DFT results

the reaction Co(CO)3(NO)* → Co(CO)3* + NO* on Al/Co-terminated CoAl(110) precovered with 3.3 C2H5 per nm², 0.91 nm² cell by rev-vdW-DF2 (remark: this method missed its lab check on clean surfaces' barriers; the barrier may be too high, as the path starts above the reactants' lowest state; the program warned about an electronic state; the clean surface's value is doubtful) -> coverage-induced shift of the transition-state energy from its clean-surface value, both relative to the gas phase 0.45 eV
wz-ZnO with a cation-site Cd concentration of 25%, (0001) epitaxial film, 0% biaxial strain, alloy modeled by one Zn36Cd12O48 SQS by LDA (remark: not checked against measurements; the gap is narrow, which makes responses unsure) -> static dielectric constant perpendicular to c at fixed strain 11.27, c-axis static dielectric constant, strain-clamped 11.80
transition state of the gas-phase silylation Ni(tmeda)Cl2 + SiHCl3 → Ni(SiCl3)(tmeda)Cl + HCl, triplet path; tmeda: tetramethylethylenediamine by ωB97X-V -> bond-breaking Ni···Cl distance 2.65 Å, Mayer bond order (MBO) of the Ni–Cl bond being broken 0.37, bond-breaking H···Si distance 2.01 Å, Mayer bond order (MBO) of the H–Si bond being broken 0.20, bond-forming Ni···Si distance 2.53 Å, Mayer bond order of the forming Ni-Si bond 0.66
the reaction AlH(CH3)2* → Al(CH3)2* + H* on Al-terminated RuAl(100) precovered with 1.9 chd per nm², 1.61 nm² cell, chd: 1,3-cyclohexadiene by r2SCAN+rVV10//rev-vdW-DF2 (remark: the same calculation in rev-vdW-DF2 missed its lab check on clean surfaces' barriers; the program warned about an electronic state) -> energy barrier for the surface reaction from the adsorbed initial state 1.26 eV, activation energy of the reverse reaction from the separately adsorbed products 0.77 eV, energy of the activated complex relative to the reactant in the gas phase -1.07 eV
the aqueous equilibrium [Ti(H2O)6]³⁺ + C2H4O7P2⁴⁻ ⇌ [Ti(C2H5O7P2)(OH)(H2O)3]⁻ + 2 H2O, ligand, in any protonation state: 1-hydroxyethane-1,1-diphosphonate by ωB97M-V/SMD//B3LYP-D4 with 12 explicit outer waters (remark: this method missed its lab check; the method's mean absolute error on like measurements is 2.5 log units) -> binding constant expressed as log10 K at 25 °C 21.8, Δ_rG⦵(25 °C) -124.4 kJ/mol
InSb (F-43m) with Zn on 6.25% of the In sites (9.0×10²⁰ cm⁻³), periodic array of neutral dopants, at the undoped r2SCAN+rVV10 lattice by r²SCAN (remark: not checked against measurements) -> average relative lattice constant change expected on relaxing the supercell -0.510 %, linear lattice strain per unit dopant concentration -5.66 Å^3, calculated band gap change due to dopant-induced lattice strain alone 0.093 eV
orthorhombic lead zirconium oxide, Nb replacing Pb, 4h Wyckoff site, 8 O neighbours, mean distance 2.73 Å by r2SCAN with HSE06 band edges (remark: such peaks were too low in GaN) -> emission peak energy for radiative hole capture in charge state +1 1.84 eV
[YBr(H2O)7]2+ (solvent: water), tetragonal antiprism in the singlet state by B3LYP-D4/C-PCM with 12 explicit outer waters (remark: a species may have a lower form) -> av. Y–Br bond distance 3.137 Å, average Y–OH₂ bond length 2.401 Å, number of solute–H···OH₂ hydrogen bonds to the outer waters 14, number of hydrogen bonds donated to the solute by outer-shell water molecules 5
reactant complex of the gas-phase ligand exchange MoO2(acac)2 + BH3 → MoH(O)2(acac) + BH2OC(CH3)(CHC(CH3)(O)), singlet; acac: acetylacetonate by r2SCAN-D4//ωB97X-D3(BJ) (remark: not checked against measurements) -> 298 K enthalpy referenced to the isolated reactants -98.0 kJ/mol
(10-14) surface of MnCl2, reaction Mn(NMe2)2* → Mn vacancy + Mn(NMe2)2(g) at a top Mn atom (originally bonded to 5 Cl), 1.58 nm² surface cell by HSE06-D3(BJ)//r2SCAN+rVV10 (remark: not checked against measurements) -> E_des(etch product) 3.57 eV
bixbyite indium sesquioxide, pair made of Ga replacing In and an O self-interstitial, charge +1, spin 1/2, on the In site with 6 O at a mean 2.19 Å, about C1 symmetry, nucleus: In with 5 O at 2.07 to 2.20 Å, 2.96 Å from the atom with the most spin by HSE06 (remark: the isotropic part lacks core polarization) -> indium-115 isotropic HFC constant -9.24 MHz, ¹¹⁵In dipolar hyperfine coupling T (A∥ = A_iso + 2T) 2.63 MHz
wurtzite GaN (P63mc), K on Ga's site, charge 0, spin 1, about Cs symmetry, nucleus: Ga with 4 N at 1.92 to 1.94 Å, 1.94 Å from the atom with the most spin, mean of 2 alike by HSE06 (remark: the isotropic part lacks core polarization) -> ⁶⁹Ga isotropic hyperfine coupling -45.9 MHz, ⁶⁹Ga anisotropic hyperfine parameter b (A∥ = a + 2b) -0.69 MHz
Be atom migration along the coincidence-matched Rh(111)/TiN(111) heterointerface with Ti-terminated TiN, coincidence-site match of 16:13 surface cells, θ = 13.9°, TiN strain -0.4%, -0.4% by PBEsol (remark: the same calculation in r2SCAN missed its lab check; an idealized interface) -> Be interstitial(cy) migration barrier along [-101] 1.65 eV, Be interstitial(cy) migration barrier along [1-21] 1.65 eV
second intermediate in the aqueous cleavage of the Ge-O bond of Ge(GeH3)(OH)2-OGeH3 (a cluster model of germanium's native oxide) by HF with H3O⁺, 3 further explicit waters, etchant at 1 mol/L, its parts already together, associative path; at this point: adduct by B3LYP-D4/C-PCM -> Ge–O distance to the leaving group 1.877 Å, Ge–F bond distance (new bond) 1.868 Å, bond angle between the newly attached and departing groups 86 deg
O vacancy plus H close to the interface between orthorhombic-phase Hf0.5Zr0.5O2(100) and amorphous SiO2, 0.3 Å beyond interface 2, inside orthorhombic Hf0.5Zr0.5O2 by r²SCAN (remark: one site in one model; shallow levels aren't counted; the passivant doesn't stay bonded at the defect; a nearby site is lower; a lower state of another sort isn't counted; includes a wider rearrangement of the stack; its depth differs with its charge) -> lowest-energy charge state with the Fermi level at the valence-band maximum of orthorhombic Hf0.5Zr0.5O2 3 e, preferred charge state with E_F at the bottom of the conduction band of orthorhombic Hf0.5Zr0.5O2 1 e
cubic yttrium(III) oxide, pair made of Ge replacing Y and an O vacancy defect, global-minimum configuration found for each charge state by r²SCAN (remark: not checked against measurements) -> relaxation volume for q = +1, E_F at the VBM -6.3 Å^3, relaxation volume in charge state +1 with the Fermi level at the conduction band minimum -1.9 Å^3, lowest (most negative or least positive) strain derivative of the formation energy among defect orientations, (001) biaxial tension, charge state +1, Fermi level at the valence band maximum 13 meV/%, maximum dE_f/dε over defect orientations for biaxial tensile strain in the (001) plane, q = +1, E_F at the VBM 82 meV/%, strain derivative of the defect formation energy for uniaxial stress along [110] (tensile strain positive), charge state +1, E_F at the VBM, minimum over defect orientations -15 meV/%, formation energy change per unit tensile strain under [110] uniaxial stress, highest value over orientations, q = +1, E_F at the valence band maximum 55 meV/%